{"formula": "Ag2N2C2SO", "sg": "Pm, #6", "xc": "rev-vdW-DF2", "remark": "doubtful: the cell and its end members may not have kept one structure", "mixing enthalpy with respect to P21/m AgNCO and P21/m AgNCS [meV/atom]": 21.82}